MnPt2Cu5 in Pbam, #55, neutral Pt-on-Mn antisite (Pt_Mn), 32-atom simulation cell, with respect to the elemental phases by SevenNet-l3i5 (machine-learned potential) -> defect formation energy 0.2 eV